Computed values

r²SCAN gives MnTiVSe₂S₂ (Cm, monoclinic) a bulk-to-shear modulus ratio of 1.60, a longitudinal elastic wave velocity (v_l) of 4.97 km s⁻¹, a v_t of 2.90 km s⁻¹, an average sound velocity of 3.22 km s⁻¹, a T_D of 358 K and a κ_min of 0.84 W/(m K).